{"compound": "Ca₄RhZn", "space_group": "C2/c", "method": "r²SCAN", "energy of formation [eV/atom]": -0.27}
{"compound": "Ca4Al2N", "space_group": "I41/amd", "method": "r²SCAN", "energy of formation [eV/atom]": -0.57}